## BeGaBS4 (P1)
HSEsol results
heat of formation: -0.63 eV per atom

## V2Mn2FeB2 (Pmmn, No. 59)
r²SCAN results
heat of formation: -0.49 eV per atom

## B2P6S12 (P-1, No. 2)
r2SCAN+D4 results
heat of formation: -0.20 eV per atom

## Mg8Ti3SiO16 (P-4m2)
r²SCAN results
heat of formation: -3.12 eV per atom

## NaMgSiAs4P (I-4, No. 82)
r²SCAN results
heat of formation: -0.25 eV per atom

## ZnTaO3F (Amm2, No. 38)
r²SCAN results
heat of formation: -2.72 eV per atom

## La3SmAl2 (Pmc21, No. 26)
PBEsol results
heat of formation: -0.24 eV per atom

## Sc3Ni2Ge3 (Cmcm)
PBE results
heat of formation: -0.82 eV per atom

## alpha-cristobalite silicon(IV) oxide (P41212, No. 92)
r²SCAN results
heat of formation: -3.02 eV per atom
expt.: formation enthalpy = -909.5 kJ/mol (α-cristobalite, 298 K)

## CaNi2AlO6 (C2)
r2SCAN+rVV10 results
heat of formation: -2.11 eV per atom

## LaAlSiTe (P-3m1, No. 164)
r2SCAN+rVV10 results
heat of formation: -0.78 eV per atom

## YMgCo2Ni2 (Imm2, No. 44)
r²SCAN results
heat of formation: -0.19 eV per atom

## ZnPt(CN)6 (Fm-3m)
r²SCAN results
heat of formation: 0.29 eV per atom

## KCuPdO2 (Imma, No. 74)
r²SCAN results
heat of formation: -0.90 eV per atom

## FeTi2VO7 (P-1, No. 2)
r2SCAN+U results
heat of formation: -2.74 eV per atom

## CoReF6 (R-3, No. 148)
PBE results
heat of formation: -1.92 eV per atom

## elpasolite Cs2NaScBr6
r²SCAN results
heat of formation: -2.03 eV per atom

## Li2CuN (P6/mmm, No. 191)
r²SCAN results
heat of formation: -0.33 eV per atom

## RbKPd2F6 (Pmn21)
r²SCAN results
heat of formation: -2.13 eV per atom

## Nd2O2Se (P-3m1)
PBE results
heat of formation: -2.97 eV per atom

## UO3 (Pnma)
r²SCAN results
heat of formation: -3.21 eV per atom
expt.: UO3 (γ): formation enthalpy = -1223.8 kJ/mol (298.15 K)

## CuInCr4Se8 (F-43m, No. 216)
r²SCAN results
heat of formation: -0.79 eV per atom

## Li7N2Cl (R3m, No. 160)
r²SCAN results
heat of formation: -0.73 eV per atom

## KMnSb2 (P4/nmm, No. 129)
r²SCAN results
heat of formation: -0.37 eV per atom